cubic NNb3Zn2 (space group P4_132, No. 213) by DFT (r2SCAN) → crystallographic density Dx 8.28 g/cm³, decomposition energy ΔEd (compound minus competing phases) -6 meV atom⁻¹, cohesive energy (E_coh) 5.18 eV per atom, D(EF) 0.20 per eV per atom
tetragonal ClLaO2Pb (space group I4mm, No. 107) by r2SCAN+rVV10 → crystallographic density Dx 6.78 g/cm³, cohesive energy (E_coh) 5.49 eV per atom
orthorhombic N3VZn2 (space group Cmc2_1, No. 36) by DFT (r2SCAN) → crystallographic density Dx 5.40 g/cm³, decomposition energy ΔEd (compound minus competing phases) -125 meV atom⁻¹, cohesive energy (E_coh) 4.26 eV per atom
Bi24V2O41 (space group P222) by DFT (r2SCAN) → crystallographic density Dx 8.81 g/cm³, decomposition energy ΔEd (compound minus competing phases) -9 meV atom⁻¹, cohesive energy (E_coh) 4.14 eV per atom
tetragonal LiSc4Se5 (space group I4/m, No. 87) by DFT (r2SCAN) → crystallographic density Dx 4.78 g/cm³, decomposition energy ΔEd (compound minus competing phases) 3 meV atom⁻¹, cohesive energy (E_coh) 4.87 eV per atom, D(EF) 0.39 per eV per atom
cubic As7Ga8Sb (space group F-43m, No. 216) by DFT (r2SCAN) → crystallographic density Dx 5.33 g/cm³, decomposition energy ΔEd (compound minus competing phases) 18 meV atom⁻¹, cohesive energy (E_coh) 3.23 eV per atom
orthorhombic As2CaCu (space group Pnma, No. 62) by DFT (r2SCAN) → crystallographic density Dx 5.29 g/cm³, decomposition energy ΔEd (compound minus competing phases) 28 meV atom⁻¹, cohesive energy (E_coh) 3.61 eV per atom, D(EF) 0.48 per eV per atom
orthorhombic Ca3In2O6 (space group Pmc2_1, No. 26) by DFT (r2SCAN) → crystallographic density Dx 5.07 g/cm³
tetragonal AgInSe4Si (space group I-4, No. 82) by DFT (r2SCAN) → crystallographic density Dx 5.16 g/cm³, decomposition energy ΔEd (compound minus competing phases) 1 meV atom⁻¹, cohesive energy (E_coh) 3.40 eV per atom
hexagonal AgBaBi (space group P6_3/mmc, No. 194) by DFT (r2SCAN) → crystallographic density Dx 7.50 g/cm³, decomposition energy ΔEd (compound minus competing phases) -69 meV atom⁻¹, cohesive energy (E_coh) 3.19 eV per atom, D(EF) 0.00 per eV per atom
Zr5Ge3 (space group P63/mcm) by r2SCAN+rVV10 → crystallographic density Dx 7.10 g/cm³, decomposition energy ΔEd (compound minus competing phases) -11 meV atom⁻¹, cohesive energy (E_coh) 6.16 eV per atom, D(EF) 0.41 per eV per atom; vs expt.: density = 7.29 g/cm³ (Mn5Si3 type, x-ray density)
tetragonal Ba11MgO16Sr4 (space group I4/mmm, No. 139) by r2SCAN0 → crystallographic density Dx 5.73 g/cm³, decomposition energy ΔEd (compound minus competing phases) 103 meV atom⁻¹